Formula & Symmetry & Case & Method & Remark & Total magnetic moment per cell [μ_B] & Highest spin magnetic moment among all atomic sites [μ_B] \\
\hline
GaAlAsSb & Pmm2 & Sn substituting for Sb, under -3% of biaxial strain in the (001) plane ({001} on the underlying tetragonal axes), 1 in 8 & DFT-LDA & doubtful & 0.000 & 0.000 \\